{"compound": "intermetallic HfNi5", "space_group": "P6/mmm, No. 191", "method": "r2SCAN meta-GGA", "n(Hf 5d) per atom summed over filled states": 3.0, "occupied Hf 5d band center relative to the Fermi level [eV]": -3.00, "n(Ni 3d) per atom summed over filled states": 8.8, "occupied Ni 3d band center relative to the Fermi level [eV]": -2.23}
{"compound": "Sr2MgIn4Ga3", "space_group": "P-4m2", "method": "r2SCAN meta-GGA", "n(In 5s) per atom summed over filled states": 1.2, "occupied In 5s band center relative to the Fermi level [eV]": -5.95, "n(In 5p) per atom summed over filled states": 2.4, "occupied In 5p band center relative to the Fermi level [eV]": -2.97, "n(Ga 4s) per atom summed over filled states": 1.2, "occupied Ga 4s band center relative to the Fermi level [eV]": -6.66}
{"compound": "double perovskite Ba2LuIrO6", "method": "r2SCAN meta-GGA", "n(Ir 5d) per atom summed over filled states": 6.3, "occupied Ir 5d band center relative to the Fermi level [eV]": -4.65, "n(O 2p) per atom summed over filled states": 5.0, "occupied O 2p band center relative to the Fermi level [eV]": -3.60}
{"compound": "NiMn2N2 (nickel manganese nitride)", "space_group": "I4/mmm, No. 139", "method": "r2SCAN meta-GGA", "n(Ni 3d) per atom summed over filled states": 8.8, "occupied Ni 3d band center relative to the Fermi level [eV]": -1.80, "n(Mn 3d) per atom summed over filled states": 5.3, "occupied Mn 3d band center relative to the Fermi level [eV]": -3.40, "n(N 2p) per atom summed over filled states": 4.4, "occupied N 2p band center relative to the Fermi level [eV]": -5.21}
{"compound": "MgFe3B2", "space_group": "P6422", "method": "r2SCAN meta-GGA", "n(Fe 3d) per atom summed over filled states": 6.8, "occupied Fe 3d band center relative to the Fermi level [eV]": -2.77, "n(B 2p) per atom summed over filled states": 2.9, "occupied B 2p band center relative to the Fermi level [eV]": -4.41}
{"compound": "NaPb2NpO6", "space_group": "P21/c", "method": "r2SCAN meta-GGA", "n(Pb 6s) per atom summed over filled states": 1.8, "DOS-weighted average of E − E_VBM over occupied Pb 6s states [eV]": -5.34, "n(Pb 6p) per atom summed over filled states": 0.9, "DOS-weighted average of E − E_VBM over occupied Pb 6p states [eV]": -2.81, "n(Np 6d) per atom summed over filled states": 1.8, "DOS-weighted average of E − E_VBM over occupied Np 6d states [eV]": -3.86}
{"compound": "Sr3UZr2N6 (strontium uranium zirconium nitride)", "space_group": "C2/m, No. 12", "method": "r2SCAN meta-GGA", "n(U 6d) per atom summed over filled states": 1.9, "occupied U 6d band center relative to the Fermi level [eV]": -4.34, "n(U 5f) per atom summed over filled states": 2.7, "occupied U 5f band center relative to the Fermi level [eV]": -2.15, "n(Zr 4d) per atom summed over filled states": 2.1, "occupied Zr 4d band center relative to the Fermi level [eV]": -3.92}
{"compound": "InCr(BF4)2", "space_group": "C2/m", "method": "r2SCAN+U", "n(In 5s) per atom summed over filled states": 1.7, "occupied In 5s band center relative to the Fermi level [eV]": -4.34, "n(In 5p) per atom summed over filled states": 0.6, "occupied In 5p band center relative to the Fermi level [eV]": -4.44, "n(Cr 3d) per atom summed over filled states": 4.7, "occupied Cr 3d band center relative to the Fermi level [eV]": -1.47}
{"compound": "Pt7SnSi2 (platinum tin silicide)", "space_group": "I4/mmm, No. 139", "method": "r2SCAN meta-GGA", "n(Si 3p) per atom summed over filled states": 2.8, "occupied Si 3p band center relative to the Fermi level [eV]": -5.51}
{"compound": "intermetallic CaTi2Pd9", "space_group": "P4/mmm, No. 123", "method": "r2SCAN meta-GGA", "n(Ti 3d) per atom summed over filled states": 2.6, "occupied Ti 3d band center relative to the Fermi level [eV]": -2.52, "n(Pd 4d) per atom summed over filled states": 9.4, "occupied Pd 4d band center relative to the Fermi level [eV]": -2.84}
{"compound": "C8H8O3", "space_group": "P-1, No. 2", "method": "r2SCAN+rVV10", "n(C 2p) per atom summed over filled states": 2.7, "DOS-weighted average of E − E_VBM over occupied C 2p states [eV]": -4.97, "n(H 1s) per atom summed over filled states": 0.6, "DOS-weighted average of E − E_VBM over occupied H 1s states [eV]": -5.93, "n(O 2p) per atom summed over filled states": 4.6, "DOS-weighted average of E − E_VBM over occupied O 2p states [eV]": -5.00}
{"compound": "LiBaPd2Ge2 (lithium barium palladium germanide)", "space_group": "P-3m1, No. 164", "method": "r2SCAN meta-GGA", "n(Ge 4p) per atom summed over filled states": 3.2, "occupied Ge 4p band center relative to the Fermi level [eV]": -2.69}
{"compound": "intermetallic Y4ZrRh5", "space_group": "P4/mmm, No. 123", "method": "r2SCAN meta-GGA", "n(Y 4d) per atom summed over filled states": 2.0, "occupied Y 4d band center relative to the Fermi level [eV]": -2.60, "n(Zr 4d) per atom summed over filled states": 2.8, "occupied Zr 4d band center relative to the Fermi level [eV]": -3.11, "n(Rh 4d) per atom summed over filled states": 8.4, "occupied Rh 4d band center relative to the Fermi level [eV]": -2.66}
{"compound": "Li3Hg2SbO6", "space_group": "C2/m, No. 12", "method": "r2SCAN meta-GGA", "n(O 2p) per atom summed over filled states": 5.2, "DOS-weighted average of E − E_VBM over occupied O 2p states [eV]": -2.60}
{"compound": "La2Pd3AuSb4 (lanthanum palladium gold antimonide)", "space_group": "P-4m2, No. 115", "method": "r2SCAN meta-GGA", "n(La 5d) per atom summed over filled states": 2.1, "occupied La 5d band center relative to the Fermi level [eV]": -2.60, "n(La 4f) per atom summed over filled states": 0.2, "occupied La 4f band center relative to the Fermi level [eV]": -1.64, "n(Pd 4d) per atom summed over filled states": 9.3, "occupied Pd 4d band center relative to the Fermi level [eV]": -3.59}
{"compound": "PtSnSe (platinum tin selenide)", "space_group": "P213, No. 198", "method": "r2SCAN meta-GGA", "n(Pt 5d) per atom summed over filled states": 8.8, "DOS-weighted average of E − E_VBM over occupied Pt 5d states [eV]": -3.38, "n(Sn 5s) per atom summed over filled states": 1.5, "DOS-weighted average of E − E_VBM over occupied Sn 5s states [eV]": -7.11, "n(Sn 5p) per atom summed over filled states": 2.3, "DOS-weighted average of E − E_VBM over occupied Sn 5p states [eV]": -3.25}